Computed values

Within PBEsol ΔSCF on r2SCAN+rVV10 geometries, a surface Zr atom (bonded to 6 O, and to N of the adsorbate; 0.8 Å below the adsorbate-free surface's top heavy atom; one of 2 alike) beside intact adsorbed SiH2(NHtBu)2 on bare m-ZrO$_{2}$($\bar{1}$11) surface (θ = 0.75 nm⁻²) (remark: its lab check passed, but had no case like this; less sure for a transition metal in a compound) is found to have a core-level Zr 3d5/2 binding-energy shift (relative to the substrate's own line) of -0.08 eV.